According to a mean-field microkinetic model on RPBE//rev-vdW-DF2 (worse than guessing on published processes), thermal ALD of HfN on Hf/N-terminated HfN(100) from Hf(N(CH3)2)4, then NH3 (doses: 10 Pa for 2 s then 100 Pa for 10 s, with 5 s purges) (remark: this model missed its lab check; the model lacks some of a nitride's states, so a lack of growth may be false; growth from the precursor alone may be false; the model has no sink for the precursor's carbon, so any that stays limits growth; saturation is unsure, as dense layers rebuild the surface; no growth of HfN; that may be false, as this functional puts deposition too far uphill) has a net Hf growth per cycle (100 °C) of 0.00 atoms/nm², a net N growth per cycle (100 °C) of 0.00 atoms/nm², a net Hf growth per cycle (200 °C) of 0.00 atoms/nm², a net N growth per cycle (200 °C) of 0.00 atoms/nm², a net Hf growth per cycle (300 °C) of 0.00 atoms/nm² and a net N growth per cycle (300 °C) of 0.00 atoms/nm².
According to a mean-field microkinetic model on r2SCAN+rVV10//rev-vdW-DF2 (worse than guessing on published processes), thermal ALD of HfSi on Si-terminated HfSi(210) (axes b < c < a) from HfCp2Cl2, then SiHCl3, then H2 (doses: 10 Pa for 2 s then 100 Pa for 10 s then 100 Pa for 10 s, with 5 s purges) (remark: this model missed its lab check; the model has no sink for the precursor's carbon, so any that stays limits growth; some by-products' volatility is assumed; no growth of HfSi, with solid HfC favoured; that may be false, as this functional puts deposition too far uphill; the amount may depend on the film's assumed reach) has a net Hf growth per cycle (300 °C) of 0.00 atoms/nm² and a net Si growth per cycle (300 °C) of 0.00 atoms/nm².